| compound | space group | case | method | remark | result |
|---|---|---|---|---|---|
| aqueous etching of the B–O linkage of the cluster B(OH)F-OSi(OH)<sub>3</sub>, modelling borosilicate glass, by HF in combination with H<sub>3</sub>PO<sub>4</sub> | - | 3 further explicit waters, etchant at 1 mol/L, its parts already together, associative path | LC-ωPBE-D3(BJ)/SMD//B3LYP-D4 | this method missed its lab check; the change with temperature is unreliable; rough, as its top isn't a saddle | decadic logarithm of the Eyring–Polanyi rate per bond in s⁻¹ at 80 °C with the pre-formed etchant complex at 1 mol dm⁻³ 5.1; decadic logarithm of the Eyring–Polanyi rate per bond in s⁻¹ at 160 °C with the pre-formed etchant complex at 1 mol dm⁻³ 4.8 |
| amorphous oxide of In and Ga in the atomic ratio 1:1 | - | Ga atom (bonded to 4 O; 3.31 Å from the defect) at an O vacancy holding two H (charge 0; as two H on metals; the missing O was bonded to 2 In and 2 Ga; nearest metals Ga at 2.2 Å, Ga at 2.2 Å, In at 2.3 Å, In at 2.8 Å and In at 3.4 Å) | r2SCAN | such values missed their lab check; a learned potential made the glass | ⁷¹Ga quadrupole coupling constant (C_Q) -18.9 MHz; electric-field-gradient (EFG) asymmetry η 0.62 |
| bilayer of α-In<sub>2</sub>Se<sub>3</sub>-type Al<sub>2</sub>Se<sub>3</sub> (fourfold side up) on α-In<sub>2</sub>Se<sub>3</sub>-type Al<sub>2</sub>Se<sub>3</sub> (fourfold side down) sliding from AbBcA BaCcB to AbBcA CbAaC stacking | - | sites lettered from the bottom, anions in capitals | LDA | not checked against measurements; the LDA lacks long-range dispersion | interlayer binding energy 8.82 meV/Å^2 |
| Ru<sub>2</sub>Al<sub>3</sub> | I4/mmm | lithium diffusion by exchange with a vacancy, on Al's site, paired with a vacancy of Al | r2SCAN | - | QTAIM charge of Li in the ground-state configuration 0.84 e; magnetic moment of Li in the lowest-energy state 0 Bohr magnetons; ground-state relaxation volume -7.2 Å³; shortest Li–Ru interatomic distance in the most stable configuration 2.57 angstrom; shortest Li–Al interatomic distance in the most stable configuration 2.61 angstrom |
| β-Si3N4(0001) with 6.0 NH2 and 6.0 NH per nm² | - | band of the Si-N stretch of NH2 bonded to Si (mixed with the motion of the slab's own bonds; the lower in wavenumber of 2 such; one mode per cell) at the reacting site after the step N-H* + Hf(NMe2)4 → N-Hf(NMe2)3* + HNMe2, 1.5 nm² cell | rev-vdW-DF2 | the product may have lower forms | mean internuclear distance r of the bonds taking part in the stretch 1.757 angstrom |
| amorphous SiO2 with 4.1 OH per nm² | - | band of the C-C stretch of CH3 bonded to C (the lower in wavenumber of 2 such; 2 modes per cell) at the reacting site after the step O-H* + SiMe3(NEt2) → O-SiMe2(NEt2)* + CH4, 1.5 nm² cell | rev-vdW-DF2 | one small patch, and a learned potential made the glass; the product may have lower forms | mean internuclear distance r of the bonds taking part in the stretch 1.529 angstrom |
| the reaction SiH2I2* → SiHI2* + H* on Si-terminated MnP-type RhSi(011) (axes b < a < c) precovered with 10.1 F per nm² | - | 1.58 nm² cell | harmonic transition-state theory on rev-vdW-DF2 | this method missed its lab check on clean surfaces' barriers; the surface itself rearranges; the layer rearranges into a lower form than its reference; the layer has a lower arrangement that the search missed; the barrier may be too high, as the path starts above the reactants' lowest state; counts from the reactant's rearranged layer; the top may be too high, as its layer is in a higher form than the reactant's; may include a further rebuilding of the surface | log10(k<sub>1</sub>/s⁻¹), forward step, T = 200 °C -11.0; log10(k<sub>1</sub>/s⁻¹), forward step, T = 300 °C -7.0; log10(k<sub>1</sub>/s⁻¹), forward step, T = 400 °C -4.1 |
| reaction Al(CH3CH(CH2)CH3)* → Al* + CH3CH(CH2)CH3* on Al/Cu-terminated θ-CuAl2(101) | - | - | rev-vdW-DF2 | - | d(Al–C) at the transition state for the bond being cleaved 2.37 angstrom; transition-state imaginary-mode wavenumber with immobile slab atoms, sign dropped 58 cm^-1; net Bader charge of the adsorbate at the transition state -0.31 e; zero-point energy correction to the forward activation energy -0.04 eV |
| CoSi | P2<sub>1</sub>3 | one S atom captured by the Co monovacancy, S next to 3 Co and 5 Si, including the vacancy's formation, S taken from S2 gas, removed Co referred to the pure element | PBEsol on rescaled r2SCAN geometries | not checked against measurements | solution energy E<sub>sol</sub> excluding zero-point energy 3.93 eV; solution energy with zero-point vibrational energy (ZPVE) evaluated at the r2SCAN level 3.96 eV |
| amorphous oxide of Ga and Zn in the atomic ratio 5:1 | - | O atom (bonded to 3 Ga; 3.56 Å from the defect) at interstitial H (charge +1; as a hydroxyl; nearest metals Ga at 2.5 Å, Ga at 2.5 Å, Ga at 2.8 Å, Zn at 3.1 Å and Zn at 3.3 Å) | HSE06 on r2SCAN geometries | such values missed their lab check; a learned potential made the glass | NQCC C_Q for ¹⁷O 6.43 MHz |
| V_O defect in the interface region of HfO<sub>2</sub> on Ge(001) | - | 1.2 Å into the amorphous HfO2 from interface 1, the upper (001) face of Ge against HfO2, total charge +1, reaction: H in the O vacancy → the vacancy + H on a nearby anion | r2SCAN | one path at one site in one model; the products have a lower arrangement; not checked against measurements | activation energy for the reverse reaction, E<sub>a</sub>,r 0.41 eV; reaction energy, ΔE -0.09 eV |
| gaseous PtCl | - | name: platinum monochloride | binary-encounter-Bethe (BEB) theory on Hartree-Fock orbitals with an ωB97M-V threshold | not checked against measurements | total ionisation cross section σ<sub>ion</sub> for 10 eV electrons 0.0603 Å² |
| IrSi | Pnma | interstitial Br, another low site, Br takes a site of Si and pushes that atom out, Br next to 6 Ir and 2 Si, host Si displaced off the lattice sites, 0.14 Å from the nearest ideal Si site | r2SCAN+rVV10 on rescaled r2SCAN geometries | not checked against measurements; the lowest interstitial has a host atom off its site, which may take a high barrier to reach; the small cell strains the interstitial, raising its energy | energy above the r2SCAN ground-state configuration (Br coordinated by 6 Ir and 3 Si, host Si displaced from its lattice position, ZPE not included) 0.03 eV |
| gas-phase reaction Mo(N(CH3)2)4 + cyclo[OSiH2OSiH2] → Mo(OSiH2OSiH2N(CH3)2)(N(CH3)2)3 | - | second reactant: a molecular model of a siloxane ring of two Si; surface modeled: silica | ωB97X-D3(BJ) | - | molar reaction entropy Δ<sub>r</sub>S at T = 298 K and p = 1 bar -152.3 J/(mol K); ΔZPVE from reactants to products 8.8 kJ mol⁻¹ |
| hexagonal La<sub>2</sub>O<sub>3</sub> | P-3m1 | nearest-neighbor F<sub>O</sub>–Ge<sub>La</sub> pair, charge -1, spin 1/2, on the O site with 4 La at a mean 2.39 Å, about C1 symmetry, nucleus: O with 5 La at 2.39 to 2.85 Å, 3.44 Å from the atom with the most spin | r2SCAN on HSE06 geometries | this charge is never the stable one | nuclear quadrupole coupling constant of ¹⁷O 1.35 MHz; spin density integrated over the atom's Voronoi cell 0.024 electrons |
| pristine β-Ga<sub>2</sub>O<sub>3</sub>(010) | - | N atom (in C2H6N; bonded to 2 C, and to 2 Ga of the surface) of the adsorbed product of the step Hf(NMe2)4 → Hf(NMe2)3* + NMe2*, coverage 0.73 per nm² | r2SCAN ΔSCF on r2SCAN+rVV10 geometries | its lab check passed, but had no case like this; the surface is metastable, as it has a lower form; the product may have lower forms | BE(N 1s) relative to E<sub>vac</sub> of the surface prior to adsorption (single-line experimental calibration) 404.85 eV |
| Zr-O bond scission in ZrF<sub>3</sub>-OSi(OH)<sub>3</sub> (Zr silicate cluster model) by aqueous HF in the presence of H<sub>3</sub>O⁺ | - | 3 further explicit waters, etchant at 1 mol/L, its parts already together, a path on which the metal first binds the new group | ωB97M-V/SMD//B3LYP-D4 | this method missed its lab check; the metal has fewer neighbors than in many solids, so may react far more easily than its film; the metal may hold too few waters; ωB97M-V's barriers on metals are below measured ones; forms with a further bridge, which can be much lower, were left out | Gibbs free energy barrier at 25 °C (largest rise from the reactants or any preceding minimum) 26.8 kJ mol⁻¹; decadic logarithm of the Eyring–Polanyi rate per bond in s⁻¹ at 25 °C with the pre-formed etchant complex at 1 mol dm⁻³ 8.1 |
| the reaction CH3OH* → CH2OH* + H* on Ru(0001) precovered with 1.9 (MeCp) per nm² | - | 1.59 nm² cell | RPBE//rev-vdW-DF2 | the clean surface's cell may differ in width | ΔE<sub>a</sub>,app (covered − clean), with gas-phase reference states 0.19 eV |
| monoclinic HfO2 | P21/c | Ba on Hf's site next to W on Hf's site, charge -2, spin 1, about C1 symmetry, nucleus: Hf with 7 O at 2.06 to 2.27 Å, 3.41 Å from the atom with the most spin | r2SCAN on HSE06 geometries | hardly checked against measurements for such a metal; the isotropic part lacks core polarization | ¹⁷⁷Hf Fermi contact hyperfine interaction 5.30 MHz; axial part (A∥ − A<sub>iso</sub>)/2 of the ¹⁷⁷Hf hyperfine tensor -0.18 MHz |
| the reaction Si3H8* → SiH3SiHSiH3* + H* on Si-terminated Mo3Si(110) precovered with 3.7 N(CH3)2 per nm² | - | 1.35 nm² cell | rev-vdW-DF2 | this method missed its lab check on clean surfaces' barriers; the layer rearranges into a higher form than its reference, and a lower one may exist; an adsorbate has partly split; the search may have missed a lower arrangement of the layer | intrinsic activation energy of the surface step, from the adsorbed reactant 0.10 eV; activation barrier for the back reaction starting from separately adsorbed products 0.60 eV |
| Al<sub>2</sub>O<sub>3</sub>(0001) (α phase, clean surface) | - | surface O atom (bonded to 2 Al, and to B of the adsorbate; 0.3 Å above the adsorbate-free surface's top heavy atom) beside the adsorbed product of the step BCl3 → BCl2* + Cl*, coverage 0.73 per nm² | HSE06 ΔSCF on r2SCAN+rVV10 geometries | its lab check passed, but had no case like this; the product may have lower forms | BE(O 1s) relative to E<sub>vac</sub> of the surface prior to adsorption (single-line experimental calibration) 538.56 eV; XPS chemical shift of O 1s from the substrate component 3.32 eV |
| In-Ga-Zn oxide (amorphous, 2:1:3 metal atomic ratio) | - | O atom (neighbours Ga at 1.89 Å (which has 4 O), Zn at 2.07 Å (5 O), Zn at 2.09 Å (4 O), In at 2.20 Å (6 O)), defect-free, quenched sample 5 | r2SCAN | not checked against measurements; a learned potential made the glass | O 1s binding energy shift without final-state effects, relative to the O average in the defect-free film -0.09 eV |
| dissociation of adsorbed Al(CH<sub>3</sub>)<sub>3</sub> into adsorbed Al(CH<sub>3</sub>)<sub>2</sub> and CH<sub>3</sub> on the Al/Rh-terminated RhAl(110) surface bearing 3.0 PF<sub>3</sub> per nm² | - | 1.01 nm² cell | harmonic transition-state theory on RPBE//rev-vdW-DF2 | a bond is so stretched that an adsorbate may be little more than its pieces; an adsorbed state may be short-lived; the reactant is unbound in this method, so this means little | log10(k<sub>1</sub>/s⁻¹), forward step, T = 200 °C 12.3; log10(k<sub>1</sub>/s⁻¹), forward step, T = 300 °C 12.4; log10(k<sub>1</sub>/s⁻¹), forward step, T = 400 °C 12.4 |
| short-circuited Ru(0001)/HfO<sub>2</sub>(111)/Ru(0001) capacitor with a polar Pca2_1 film | - | 6 cation planes thick, hcp Ru strained to fit the film, abrupt single-domain model, polarization counted from cubic fluorite, with 1/2 O removed for each outermost cation at its top interface, polarized away from the top interface | PBEsol on r2SCAN+rVV10 geometries | not checked against measurements | change in conduction band offset at the top electrode relative to the stoichiometric interface -0.16 eV |